Compound & Case & Method & Remark & Result \\
\hline
electron-induced dipolar dissociation of gaseous CClI into I⁻ and CCl⁺ & - & PBE0-D3(BJ)//ωB97X-D3(BJ) & not checked against measurements & E$_{th}$ (thermochemical, 0 K) 8.11 eV \\
Si-terminated bare CoSi$_{2}$(111) surface (outermost trilayer Si-Co-Si) & O atom (bonded to 2 Si and Co of the surface) of reacted O3 (split into 2 × O (on Si) and O (on Co and Si)), surface coverage 0.91 nm⁻² & r2SCAN on r2SCAN+rVV10 geometries & other products may be lower & ground-state partial charge on O from Bader analysis -1.58 e; Bader atomic charge q(O) in the core-hole final state, hole charge counted -0.98 e; core-hole-induced increase in the adsorbate's Bader electron count (overestimates CT) 0.42 \\
reaction Rh(EtCp)(cod)* → Rh(cyclo[CCH2CH2CHCHCH2CH2CH])(EtCp)* + H* on Rh(211) & cod: 1,5-cyclooctadiene & RPBE//rev-vdW-DF2 & the reactant is unbound in this method, so this means little & activation energy from the adsorbed reactant 0.61 eV \\
non-crystalline InGaZnO$_{4}$ & O atom (bonded to 1 Ga and 2 Zn; 3.99 Å from the defect) at an O vacancy (charge 0; the missing O was bonded to 1 In, 2 Ga and 1 Zn; nearest metals Ga at 1.5 Å, Ga at 1.7 Å, Zn at 2.2 Å, In at 2.4 Å and Ga at 3.5 Å) & r²SCAN & not checked against measurements; a learned potential made the glass; with the core hole its sign may differ & initial-state contribution to the O 1s binding energy shift from the average over O atoms in the defect-free film -0.60 eV; O 1s binding energy shift in the initial-state approximation, relative to the same atom without the defect -0.03 eV \\